Computed values

compound  case  method  remark  result
Si(100)-p(2×2) buckled-dimer surface, adsorbate-free  reaction H2O → OH* + H* (dissociative adsorption), 1.18 nm² supercell  HSE06-D3(BJ)//r2SCAN+rVV10  r2SCAN+rVV10 missed its lab check on barriers; the path was followed in a higher electronic state  Ea (from the adsorbed state) 0.41 eV; transition state energy ETS referenced to the non-interacting reactants -0.48 eV; backward energy barrier 1.93 eV
α-cristobalite SiO2(101) with 4.9 single silanols per nm²  reaction O-Co(iPr-amd)* + NH3 → O-Co(NH2)* + HiPr-amd (co-reactant's ligand exchange; following O-H* + Co(iPr-amd)2 → O-Co(iPr-amd)* + HiPr-amd; the grafted Co is bonded to one O and one OH of the surface; iPr-amd = N,N'-diisopropylacetamidinato), 1.63 nm² cell  ωB97M-V//r2SCAN+rVV10  r2SCAN+rVV10 missed its lab check on barriers; a barrierless path may exist; the reference surface isn't in its lowest form; the reference surface relaxed to a lower form  activation barrier from the adsorbed state 0.79 eV; relative energy of the transition state (zero = separated reactants) -0.14 eV; reverse barrier from the adsorbed products 0.35 eV; overall activation energy, largest rise from any state to a later one, with desorption included 2.18 eV
β-phase Si3N4(0001) with mixed surface termination, 6.0 NH2 plus 6.0 NH per nm²  etch step (*N)2(*NH)Si(NH2) + HF(g) + HF(g) → (*N)(*NH)SiF(NH2) + *NH + HF(g) (HF breaking the Si-N back bond (to *N), with a second HF as the proton's relay), 1.50 nm² surface cell  ωB97M-V//r2SCAN+rVV10 with a CCSD(T) cluster correction  r2SCAN+rVV10 missed its lab check on barriers; a higher saddle may lie on the way; the saddle covers only a later part of the step  intrinsic activation energy (relative to the adsorbed reactant) 1.83 eV; apparent activation barrier relative to the separated reactants 0.54 eV
hydroxylated α-Al2O3(0001) surface bearing 15.3 bridging OH per nm²  reaction O-H* + ZrBr4 → O-ZrBr3* + HBr (first ligand exchange), 1.37 nm² supercell  HSE06-D3(BJ)//r2SCAN+rVV10  r2SCAN+rVV10 missed its lab check on barriers; a higher saddle may lie on the way; no saddle was found  Ea (from the adsorbed state) 1.50 eV
H-Ge(110) surface with each top Ge atom singly terminated  etch step (*Ge)(*GeH)2Ge(OH) + HF(g) → (*Ge)(*GeH)GeF(OH) + *GeH2 (HF breaking the Ge-Ge chain bond), 1.36 nm² surface cell  HSE06-D3(BJ)//r2SCAN+rVV10  r2SCAN+rVV10 missed its lab check on barriers  energy barrier from the adsorbed reactants to the transition state 2.36 eV; transition state energy ETS referenced to the free reactants 1.83 eV; energy barrier for the reverse reaction 1.20 eV
GaAs(110) surface with every top-layer Ga capped by one OH and every top-layer As capped by one H  reaction O-H* + Hf(NMe2)4 → O-Hf(NMe2)3* + HNMe2 (first ligand exchange), 1.35 nm² surface cell  r2SCAN+rVV10  this method missed its lab check on barriers; a barrierless path may exist; a lower path may exist; a more strongly bound state lies off this path  activation barrier from the adsorbed state 0.05 eV
hydroxylated m-HfO2(-111) slab carrying 2.3 terminal OH and 2.3 bridging OH groups per square nanometre  reaction O-H* + TiF4 → O-TiF3* + HF (first ligand exchange), 1.31 nm² supercell  rev-vdW-DF2//r2SCAN+rVV10  r2SCAN+rVV10 missed its lab check on barriers  Ea (from the adsorbed state) 0.90 eV; transition state energy ETS referenced to the non-interacting reactants -1.52 eV; reverse barrier from the adsorbed products 0.55 eV; overall activation energy (maximum energy increase from any state to any later state, including desorption) 0.93 eV